Computed values

intermetallic CeNiGa₂ (Cmmm); GGA-PBEsol; log10(TK in K) 2.7; empty-shell (4f⁰) fraction of cerium in the Kondo model 13 %; unhybridised cerium 4f binding energy referenced to the Fermi energy 1.4 eV; average 4f hybridisation strength Δ in the 3 eV window just below EF 88 meV